## Cu₂CdSiTe₃S(010) slab (space group Cm)
r²SCAN results
remark: on (010), next to Cu
energy barrier for H₂ dissociation from the molecularly adsorbed state (r²SCAN): 0.68 eV
r²SCAN barrier height Eb for dissociative chemisorption of gaseous H₂: 0.605 eV
H₂ dissociation TS energy (r2SCAN): 0.61 eV

## LuY₇Cr₈Te₈O₄₈(012) slab (space group P-1)
r2SCAN+U results
remark: may be polar
surface formation energy: 1.36 J/m²

## CaPdBi intermetallic (space group Pnma), (101) slab
r2SCAN+rVV10 results
surface formation energy: 0.81 J/m²

## Ta₄Nb₄Ru intermetallic (space group I4/mmm), (301) slab
r²SCAN results
work function φ: 4.56 eV

## Heusler Ni₂HfAl(111) slab (space group Fm-3m), no spin
r²SCAN results
surface formation energy: 2.28 J/m²

## Nd₂GeP (space group Cmcm)
HSE06 results
heat of formation: -1.37 eV/atom

## Bi₃SbS₆(10-1) slab (space group P2₁/m)
r2SCAN+D4 results
surface formation energy: 0.32 J/m²

## FeAs₂ (iron arsenide) (space group Pnnm)
r2SCANh results
net spin moment: 0.00 Bohr magnetons per atom

## Mg4ZnO5 (space group I4/m)
r²SCAN results
remark: no self-trapped carrier was found
energy gain on self-trapping of an excess electron: 0.00 eV

## Hf₂Al intermetallic (space group I4/mcm), (001) slab
PBEsol results
surface formation energy: 2.07 J/m²

## ScGa(BO₃)₂ (space group R-3)
r²SCAN results
remark: without LO-TO splitting
highest optical phonon frequency at Γ: 1243 cm^-1

## Rh₂Bi₃ intermetallic (space group P6₃/mmc)
r²SCAN results
net spin moment: 0.00 Bohr magnetons per atom